Measurements on undoped GaInO3 (β-Ga2O3 type, C2/m) find a band gap of 3.3 eV (approximate). With HSE06 hybrid DFT, we obtain for Ga-site Ru (Ru_Ga) in hexagonal GaInO3 (1 out of 6) a calculated maximum bandgap in the neighbourhood of the Fermi energy of 1.369 eV, a calculated HOMO-LUMO gap of 0.755 eV, a total magnetic moment per cell of 3 Bohr magnetons and a maximum site-projected spin moment of 2.362 Bohr magnetons. Calculations on a (110) slab of Co3MnB2 (#42) (3.6 Å thick) with r2SCAN meta-GGA yield a calculated band gap of 0.00 eV. Calculations on In-site Hf (Hf_In) in B1 indium(III) phosphide (dopant: Hf, 25%) with r2SCAN meta-GGA (remark: doubtful) yield a per-atom volume change ΔV/V0 of -2.125 %. Calculations on a neutral H interstitial (H_i) in WMnGa2O8 (#65) (pure-element reservoirs, 24-atom supercell) with DFT-LDA (remark: doubtful: it includes the strain energy of another functional's geometry) yield a formation energy of -0.85 eV. Calculations on a (110) slab of Ta2Mn2O7 (#12) (10.5 Å thick) with DFT (PBEsol) (remark: not the ground state) yield a maximum site-projected spin moment of 4.109 Bohr magnetons. With MACE-MPA-0 (machine-learned potential), we obtain for Sn-site Ga (Ga_Sn) in SnPbS2 (#2) (1 out of 8) a substitutional energy of 0.26 eV. Calculations on a (110) slab of MoNb2Hf (#123) (6.8 Å thick) with r2SCAN meta-GGA yield an E_surf of 2.21 J/m². Calculations on N substituting for S (next to 3 Cu and 1 Ge) in Cu2GeS3 (Imm2) (1 in 15) with r2SCAN meta-GGA yield an a of 3.673 Å, a unit-cell parameter b of 11.00 Å, a c-axis length of 5.274 Å, a mean distance between the dopant and its 4 nearest neighbours of 1.901 Å and a per-atom volume change ΔV/V0 of -2.960 %. With r2SCAN+D3(BJ), we obtain for a (11-20) slab of LiNbO3-type magnesium metatitanate (5.1 Å thick) an E_surf of 1.66 J/m². Calculations on a (100) film of CdCoOS (about 11 Å thick (on the ordered crystal's own axes), with Pb for the outermost Cd) with r2SCAN meta-GGA (remark: doubtful: the cells may differ in a second way, such as a distortion that only some of them made, so their differences needn't come from the stated change) yield a vacuum work function of 4.29 eV. Calculations on Te-site N (N_Te) (site 2 of 2) in mitrofanovite Pt3Te4 (1 out of 16) with HSE06 hybrid DFT yield a substitutional energy of 4.25 eV. Calculations on a neutral vacant S site (Va_S) (next to 2 Cd and 2 Mg) in Cd5MgS2Te4 (#8) (pure-element reservoirs, 24-atom supercell) with r2SCAN+SOC (remark: doubtful: it includes the strain energy of another functional's geometry) yield a formation energy of 3.47 eV. With PBEsol+D3(BJ), we obtain for an isolated sheet of γ-indium(II) selenide (1 monolayer) (remark: doubtful: it includes the strain energy of another functional's geometry) a formation energy per atom of -0.33 eV per atom. Calculations on a (101) slab of lithium chloride (LiCl) (#136) (10.1 Å thick) with HSE06 hybrid DFT yield a conduction band minimum below the vacuum level of 1.42 eV. Calculations on a neutral Y-on-Sc antisite defect (Y_Sc) in InSc2Y3N6 (#164) (pure-element reservoirs, 36-atom supercell) with SOGGA (remark: doubtful: it includes the strain energy of another functional's geometry) yield a formation energy of 0.10 eV. Calculations on a (10-10)-oriented film of Bi2Sn3PdSr3 (~14 Å thick, indexed on the ordered crystal's axes) with DFT (PBEsol) yield a DOS near EF (about ±0.2 eV) of 0.353 states/eV per atom. With DD-r2SCANH, we obtain for S-site As (As_S) (site 1 of 2) in ordered AgGaS1.5Te0.5 (#5) (1 out of 12) (remark: doubtful) a calculated maximum bandgap in the neighbourhood of the Fermi energy of 0.908 eV and a total magnetic moment per cell of 1 Bohr magnetons. With r2SCAN meta-GGA, we obtain for a neutral vacant Zr site (Va_Zr) in AlZr2N (#166) (pure-element reservoirs, 52-atom supercell) (remark: doubtful) a formation energy of 2.97 eV. Calculations on Ba2NiPtO6 (P3m1) with evGW0@r2SCAN yield a calculated band gap of 3.05 eV. Calculations on an isolated sheet of WSSe (#62) (1 monolayer) with r2SCAN+D3(BJ) yield a mean nearest-neighbour distance of 2.443 Å, a thickness between the outermost atoms of 3.430 Å, an a of 3.235 Å and a unit-cell parameter b of 5.590 Å. With PET-OMAD-S (machine-learned potential), we obtain for ScAu5 (P-62m) a formation energy per atom of -0.44 eV per atom. With DFT (PBEsol), we obtain for Au3PtLa (#44) an isotropic aggregate VS of 1.117 km s⁻¹ and a θD from elastic constants of 138.3 K. With r2SCAN meta-GGA, we obtain for a neutral vanadium-on-Zn antisite defect in AlVZnO4 (#74) (28-atom host supercell) an average outward displacement of the defect's nearest neighbors of -0.044 Å and a largest atomic shift in the host crystal of 0.057 Å. Experiment gives BeS (F-43m) a band gap of 5.5 eV. Calculations on B3 beryllium sulphide with r2SCAN0 yield a calculated maximum bandgap in the neighbourhood of the Fermi energy of 5.056 eV and a calculated HOMO-LUMO gap of 5.056 eV.